Within r2SCAN+rVV10, the (001) surface of AgIn3Sb2Te2 (space group P-4m2) is found to have a VBM depth below vacuum of 5.39 eV.